According to r²SCAN+rVV10 shifted to the HSE06 gap, C8H12Cu2O8P2 (P21/c) has a refractive index at long wavelengths of 1.74, an electronic permittivity of 3.04, a refractive index at 589 nm of 1.79, a birefringence at long wavelengths of 0.165, a birefringence at 589 nm of 0.185 and a Abbe number of 20.